monoclinic SnY6Te2Se3 [C2/m] was studied in r²SCAN+rVV10, where its wavelength (dip in reflectance) equals 560 nm and its reflectance (dip in reflectance) equals 29 %.
trigonal Pt2MgLaP2 [P-3m1] was studied in r2SCAN, where its wavelength (dip in reflectance) equals 480 nm and its reflectance (dip in reflectance) equals 36 %.
CaAu3In3 [Pmmn] was studied in r2SCAN, where its wavelength (dip in reflectance) equals 530 nm and its reflectance (dip in reflectance) equals 59 %.
Within r2SCAN, rhombohedral Zn9Sc2Ca [R-3m] is found to have a wavelength (dip in reflectance) of 550 nm and a reflectance (dip in reflectance) of 43 %.
orthorhombic AlGaCo [Pnma] was studied in r2SCAN, where its wavelength (dip in reflectance) equals 490 nm and its reflectance (dip in reflectance) equals 34 %.
Within r2SCAN, orthorhombic Al5Zn2Ca [Immm] is found to have a wavelength (dip in reflectance) of 720 nm and a reflectance (dip in reflectance) of 63 %.
Within r2SCAN, tetragonal GaZnCa6 [I4/mmm] is found to have a wavelength (dip in reflectance) of 410 nm and a reflectance (dip in reflectance) of 38 %.
orthorhombic RhCa3Ge3 [Cmcm] was studied in r2SCAN, where its wavelength (dip in reflectance) equals 400 nm and its reflectance (dip in reflectance) equals 37 %.
Within r2SCAN, Ca6In5Al [Cmmm] is found to have a wavelength (dip in reflectance) of 520 nm and a reflectance (dip in reflectance) of 49 %.
Within r2SCAN, cubic GeV4Se4S4 [F-43m] is found to have a wavelength (dip in reflectance) of 630 nm and a reflectance (dip in reflectance) of 25 %.
hexagonal Tl2Ba [P63/mmc] was studied in r2SCAN, where its wavelength (dip in reflectance) equals 430 nm and its reflectance (dip in reflectance) equals 52 %.
Pt2ZnGa [P4/mmm] was studied in r2SCAN, where its wavelength (dip in reflectance) equals 500 nm and its reflectance (dip in reflectance) equals 44 %.
orthorhombic CuPdTi [Pnma] was studied in r2SCAN, where its wavelength (dip in reflectance) equals 430 nm and its reflectance (dip in reflectance) equals 47 %.
NiCu2Zn6 [P-3m1] was studied in r2SCAN, where its wavelength (dip in reflectance) equals 630 nm and its reflectance (dip in reflectance) equals 56 %.
ZrTiRh4Zn2 [P4/mmm] was studied in r2SCAN, where its wavelength (dip in reflectance) equals 540 nm and its reflectance (dip in reflectance) equals 36 %.
Within r2SCAN, Ta2VMo [Fm-3m] is found to have a wavelength (dip in reflectance) of 500 nm and a reflectance (dip in reflectance) of 48 %.
Within r2SCAN, tetragonal SnRu5Hf4 [P4/mmm] is found to have a wavelength (dip in reflectance) of 540 nm and a reflectance (dip in reflectance) of 46 %.
Within r²SCAN+rVV10, Ba3AgAs4 [Immm] is found to have a wavelength (dip in reflectance) of 530 nm and a reflectance (dip in reflectance) of 27 %.
ScFe6Ge6 [P6/mmm] was studied in r2SCAN, where its wavelength (dip in reflectance) equals 450 nm and its reflectance (dip in reflectance) equals 45 %.
La3PtNTe [P21/m] was studied in r²SCAN+rVV10, where its wavelength (dip in reflectance) equals 670 nm and its reflectance (dip in reflectance) equals 20 %.
cubic CuPtSc2 [Fm-3m] was studied in r2SCAN, where its wavelength (dip in reflectance) equals 440 nm and its reflectance (dip in reflectance) equals 21 %.
Within r2SCAN, tetragonal Mn2DySi2 [I4/mmm] is found to have a wavelength (dip in reflectance) of 510 nm and a reflectance (dip in reflectance) of 44 %.
Within r²SCAN+rVV10, tetragonal BiCdCs [P4/nmm] is found to have a wavelength (dip in reflectance) of 430 nm and a reflectance (dip in reflectance) of 41 %.
Within r2SCAN, cubic CuPdZrSc [F-43m] is found to have a wavelength (dip in reflectance) of 430 nm and a reflectance (dip in reflectance) of 30 %.
tetragonal Al4Ga3CuLa2 [P-4m2] was studied in r2SCAN, where its wavelength (dip in reflectance) equals 460 nm and its reflectance (dip in reflectance) equals 56 %.
tetragonal Ni2Ca2GeSi [P4mm] was studied in r2SCAN, where its wavelength (dip in reflectance) equals 660 nm and its reflectance (dip in reflectance) equals 45 %.
Within r2SCAN, cubic GaMgCa3 [Pm-3m] is found to have a wavelength (dip in reflectance) of 500 nm and a reflectance (dip in reflectance) of 39 %.
hexagonal AuNiBa2As2 [P-6m2] was studied in r²SCAN+rVV10, where its wavelength (dip in reflectance) equals 410 nm and its reflectance (dip in reflectance) equals 28 %.
hexagonal Rh3SmSi2 [P6/mmm] was studied in r2SCAN, where its wavelength (dip in reflectance) equals 440 nm and its reflectance (dip in reflectance) equals 39 %.
Within r2SCAN, rhombohedral Zn17Sc2 [R-3m] is found to have a wavelength (dip in reflectance) of 580 nm and a reflectance (dip in reflectance) of 56 %.
cubic RhRuLu2 [Fm-3m] was studied in r2SCAN, where its wavelength (dip in reflectance) equals 400 nm and its reflectance (dip in reflectance) equals 32 %.
Within r2SCAN, Ca3Cu4Ge4 [Immm] is found to have a wavelength (dip in reflectance) of 580 nm and a reflectance (dip in reflectance) of 34 %.